* bare molybdenum(110), bis(tert-butylimido)bis(dimethylamido)molybdenum adsorbed on a full inhibitor layer of pyridine (bound by pyridine → C5H4N* + ½ H2; 4.6 per nm²), cell footprint 1.54 nm²: r²SCAN+rVV10 (remark: not checked against measurements) molecular adsorption energy (negative if bound) -0.79 eV
* Si, Re$_{Si}$ center, charge 0, spin 1/2, about D2d symmetry, nucleus: Si with 4 Si at 2.35 to 2.36 Å, 4.51 Å from the atom with the most spin, mean of 8 alike: HSE06 (remark: a mean over unlike nuclei or directions) Voronoi spin population of the atom 0.000 electrons
* amorphous mixed oxide of indium, gallium and zinc in the atomic proportions 4:1:1, O atom (bonded to 3 In and 1 Zn; 3.21 Å from the defect) at interstitial H (charge -1; as H on metal; nearest metals In at 1.8 Å, In at 1.9 Å, Zn at 3.1 Å, In at 3.3 Å and Ga at 3.3 Å): r2SCAN (remark: not checked against measurements; a learned potential made the glass; usually not the lowest form at this charge; without the cell's charged background, about 0.2 eV higher per unit of positive charge; with the core hole its sign may differ) initial-state contribution to the O 1s binding energy shift from the average over O atoms in the defect-free film 0.19 eV, initial-state chemical shift of the O 1s XPS binding energy from the same atom's defect-free value -0.38 eV
* amorphous InGaZnO$_{4}$ generated with a cooling rate of 3 K/ps, O atom (bonded to 2 Ga and 1 Zn; to 1 In, 2 Ga and 1 Zn without the defect; 3.90 Å from the defect) at interstitial H (charge -1; as a hydroxyl; nearest metals Zn at 2.3 Å, Zn at 2.6 Å, Zn at 2.6 Å, In at 2.7 Å and Zn at 2.9 Å): LAK on r²SCAN geometries (remark: such values missed their lab check; a learned potential made the glass; metals trap two of the electrons, and in HSE06 such forms are almost never as stable as charge +1; includes a lasting rearrangement of the glass) nuclear quadrupole coupling constant C_Q of ¹⁷O 5.01 MHz
* Ga-doped SiGe (F-43m, 8.7×10²⁰ cm⁻³, 3.7% of Si sites substituted), neutral dopants periodically arranged in the ordered alloy, cell fixed to the undoped r2SCAN one, site point group -43m: r2SCAN (remark: not checked against measurements) mean bond distance between the gallium atom and its first neighbours 2.414 Å, deviation of the gallium position from the ideal site 0.00 Å, average first-shell distance around the replaced atom in the undoped lattice 2.402 Å
* HF-mediated Si–N bond cleavage in the Si(NHSiH$_{3}$)$_{2}$F-NHSiH$_{3}$ cluster model of SiN_x in water, plus 3 explicit H2O, etchant conc. 1 M, proceeding associatively: r²SCAN-D4/SMD//B3LYP-D4 (remark: this method missed its lab check; in ωB97M-V/SMD it lies below a neighboring minimum, so is no barrier from that side) TS2 free energy referenced to the free reactants (H-transfer step, T = 25 °C) 14.1 kJ mol⁻¹
* Ti(0001) with 0.8 Cl per nm² on its terrace, etch step *Ti + *Cl → TiCl(g) (the Ti is an adatom, and takes Cl from the terrace), 1.19 nm² cell: transition-state theory on r²SCAN+rVV10 (remark: not checked against measurements; r2SCAN+rVV10's magnetism here may be an artefact; the products lie above the transition state; the saddle may be that of another motion) base-10 logarithm of the rate constant over the barrier, in s⁻¹, at 25 °C 8.7, base-10 logarithm of the rate constant over the barrier, in s⁻¹, at 250 °C 10.3, base-10 logarithm of the rate constant over the barrier, in s⁻¹, at 600 °C 11.2
* dissociative electron attachment to gas-phase CF$_{3}$O yielding CF$_{3}$⁻ + O, parent molecule: trifluoromethoxy radical: r²SCAN-D4//ωB97X-D3(BJ) (remark: not checked against measurements) thermochemical onset at 0 K 2.73 eV
* Si2N2O (Cmc21), Cu on Si's site, charge -1, spin 1, about C1 symmetry, nucleus: N with 2 Si at 1.67 Å and 1 Cu at 1.87 Å, 1.87 Å from the atom with the most spin: HSE06 integrated p spin density inside the atomic PAW sphere 0.128 electrons
* single gas-phase pair of neutral Ni and Cu atoms, energetically most favorable electronic state identified: scalar-relativistic r²SCAN E$_{HOMO}$ at R = 1.2 Å -3.81 eV, E$_{HOMO}$ at R = 1.3 Å -3.77 eV, E$_{HOMO}$ at R = 1.4 Å -3.76 eV, E$_{HOMO}$ at R = 1.5 Å -3.84 eV, E$_{HOMO}$ at R = 1.6 Å -3.64 eV, E$_{HOMO}$ at R = 1.8 Å -3.43 eV
* Σ39 (752)[-111] symmetric tilt grain boundary in bcc Nb: RPBE (remark: not checked against measurements) work of separation 3.18 J/m²
* regular O atom near the interface of amorphous SiO2 on β-Ga2O3(-201), 5.8 Å into the amorphous SiO2 from interface 2, total charge +1, reaction: among the atoms of O-H, a step that breaks O-H and forms O-H: r²SCAN + transition-state theory with a kT/h prefactor (remark: one path at one site in one model; a more direct path may be much lower; not checked against measurements) log₁₀ of the forward reaction rate (s⁻¹) including zero-point energy at 125 °C -6.0, log₁₀ of the forward reaction rate (s⁻¹) including zero-point energy at 400 °C 2.0, decadic logarithm of the ZPVE-corrected rate constant of the reverse reaction in s⁻¹ at 125 °C -1.9, decadic logarithm of the ZPVE-corrected rate constant of the reverse reaction in s⁻¹ at 400 °C 4.4